Computed values

alpha-Al₂O₃ (#167), Znᵢ | hybrid DFT (HSE06) (remark: a lower state may be missing; the host's gap may be too narrow; this method missed its lab check) | (2+/0) defect level above the top of the valence band: 6.58 eV | (2+/0) defect level below the bottom of the conduction band: 1.53 eV | (0/2-) defect level above the top of the valence band: 7.57 eV | (0/2-) defect level below the bottom of the conduction band: 0.54 eV
shorted FeCAP made of (001)-oriented Pca21 Hf₀.₅Zr₀.₅O₂ and Mo(110) electrodes, 8 cation layers thick, ordered alloy, bcc Mo strained to match the film, abrupt single-domain model, polarization referenced to cubic fluorite, 1/2 H added per outermost cation at the top interface | LDA on r2SCAN+rVV10 geometries (remark: not checked against measurements; such voltages were far off in lab checks, mostly with the wrong sign) | built-in bias from the top-minus-bottom electron barrier difference at zero electric displacement: 0.13 V